According to DFT-r2SCAN, an O atom (bonded to 2 In and 1 Ga; 3.90 Å from the defect) at an O vacancy (charge 0; the missing O was bonded to 1 Ga and 2 Zn; nearest metals Zn at 1.4 Å, Zn at 1.6 Å, Ga at 1.6 Å, Zn at 3.5 Å and Ga at 3.6 Å) in low-density amorphous InGaZnO$_4$ (5.24 g/cm³) (remark: such values missed their lab check; a learned potential made the glass) has a nuclear quadrupole coupling constant C_Q of ¹⁷O of 4.17 MHz and an EFG asymmetry parameter η of 0.85.